HSE run on PtAu₄Cu₅ (space group P4/mmm, tetragonal), (110) surface, 7.9-Å-thick slab finished: vacuum work function = 4.8 eV